Computed values

## K2Ba4Ni5TeO18 in No. 164
r²SCAN+U results
ΔH_f: -1.69 eV per atom

## Ti2SnO5 in No. 63
hybrid DFT (HSE06) results
ΔH_f: -2.57 eV per atom

## Ni8PdPt3Ir4O32 in No. 47
DFT (r2SCAN) results
ΔH_f: -0.82 eV per atom

## Sc4Pt5 in No. 83
DFT (r2SCAN) results
ΔH_f: -1.13 eV per atom

## CsAgPaSbSe2 in No. 63
DFT (r2SCAN) results
ΔH_f: -1.06 eV per atom

## CsY6Si8 in No. 71
DFT (r2SCAN) results
ΔH_f: -0.67 eV per atom

## Nb3Se8Br4 in No. 68
r²SCAN+rVV10 results
ΔH_f: -0.77 eV per atom

## barium orthostannate in No. 123
DFT (r2SCAN) results
ΔH_f: -2.58 eV per atom

## VO[BO2F(OH)] in No. 2
r²SCAN+U+rVV10 results
ΔH_f: -2.17 eV per atom

## Ca2NdCd2 in No. 127
DFT (r2SCAN) results
ΔH_f: -0.24 eV per atom

## TiTa6V12WS38 in No. 1
DFT (r2SCAN) results
ΔH_f: -1.14 eV per atom

## Ti2Ta2SiB6 in No. 187
DFT (r2SCAN) results
ΔH_f: -0.88 eV per atom

## CsSc20S22 in Pmm2
r²SCAN+rVV10 results
ΔH_f: -2.12 eV per atom

## Fe8Pt in I4/mmm
DFT (r2SCAN) results
ΔH_f: -0.09 eV per atom

## PdZr8SbAs3Te8 in No. 166
DFT (r2SCAN) results
ΔH_f: -1.07 eV per atom

## KBa4Sr3Bi3Te3 in No. 146
r²SCAN+rVV10 results
ΔH_f: -1.49 eV per atom